DFT results

| Compound | Space group | Method | Remark | Heat of formation [eV/atom] |
|---|---|---|---|---|
| SrScIn | P4/nmm, tetragonal | hybrid DFT (HSE06) | doubtful: it includes the strain energy of another functional's geometry | -0.40 |
| ZnAl2ZrN4 | Pm, monoclinic | RPA@r²SCAN | - | -1.18 |
| PdGe | P4/nmm, tetragonal | RPA@r²SCAN | doubtful: it includes the strain energy of another functional's geometry | -0.37 |
| HgV2O6 | Amm2, orthorhombic | DFT (r2SCAN) | - | -1.94 |
| CoNi2Zn3 | P4/mmm | hybrid DFT (HSE06) | - | -0.05 |
| TiSi4C5 | Imm2, orthorhombic | PET-OMat-S (machine-learned potential) | - | -0.16 |
| SrMgAg2Zn2 | P-3m1, trigonal | PET-OMat-S (machine-learned potential) | - | -0.25 |
| TiRhCu | C2/c, monoclinic | AM05 | doubtful: it includes the strain energy of another functional's geometry | -0.45 |
| TaRhP | P-62m, hexagonal | WC | doubtful: it includes the strain energy of another functional's geometry | -0.83 |
| LaTaNbRu3 | I4/mmm | BEEF-vdW | - | -0.29 |
| TaNiAl | P-6m2, hexagonal | MACE-MPA-0 (machine-learned potential) | - | -0.31 |
| Y4Ti4Ga3Ge | I4mm | hybrid DFT (HSE06) | doubtful | -0.60 |